Calculated properties

formula, system, theory, ground-state Bader charge of Al [e], q_Bader(Al) with the core hole (hole charge included) [e]
bare α-Al2O3(0001), "surface Al atom (bonded to 3 O, and to F of the adsorbate; 0.2 Å above the adsorbate-free surface's top heavy atom) beside intact adsorbed hexafluorobutadiene, coverage 0.73 per nm²", r2SCAN on r2SCAN+rVV10 geometries, 2.48, 2.96